DFT results

crystal  space group  system  theory  remark  result
orthorhombic BiSbSe3  Pnma  Se on Bi's site, in the growth that favours it most  r2SCAN+rVV10 with HSE06 band edges  -  formation energy with Fermi level in mid gap 0.59 eV
orthorhombic ZrCaO3  Pnma  zirconium-on-calcium antisite, in the growth that favours it most  r2SCAN with HSE06 band edges  further charges may be stable  formation energy with Fermi level at valence band top (charge +2) -8.31 eV; formation energy with Fermi level at valence band top (charge +1) -3.39 eV; formation energy with Fermi level at valence band top (charge 0) 2.11 eV
GaGeO3  P-31m  (10-11) surface, top layer O, then Ga, from the bulk band edges  hybrid DFT (HSE06)  -  electron affinity 3.39 eV
CeN  Fm-3m  (100) surface, top layer CeN, then CeN  DFT (r2SCAN)  -  outer atoms move out from slab middle (Ce) -0.03 Å; outer atoms move out from slab middle (N) -0.17 Å
ekanite (ThCa2Si8O20)  -  aluminum atom occupying a silicon lattice site  r2SCAN with HSE06 band edges  -  emission width at 300 K (electron capture at charge 0) 0.78 eV
In4Sr  C2/m  (001) surface, top layer In, then In and Sr  DFT (r2SCAN)  -  surface energy 0.67 J/m²
Nb4BC2  Cmcm  neutral boron vacancy defect, B-rich  DFT (r2SCAN)  -  unrelaxed formation energy 2.35 eV; change of net moment 0.0 μB
FeCsBP3O11  Pnma  (001) surface, top layer 2 O, then O, from the bulk band edges  r2SCAN+U  -  ionization energy 8.16 eV